Within r2SCAN+rVV10, an I atom (bonded to 2 Ga of the surface) of reacted SiH2I2 (split into SiH2 (on O) and 2 × I (on Ga)) on pristine β-Ga2O3(010) (at a coverage of 0.73/nm²) (remark: the surface is metastable, as it has a lower form; other products may be lower) is found to have a shortest I(adsorbate)–Ga(surface) bond length of 2.61 angstrom, a length of the longest bond from iodine to surface gallium of 2.75 angstrom and a height h above the top non-H atom of the adsorbate-free slab of 2.0 angstrom.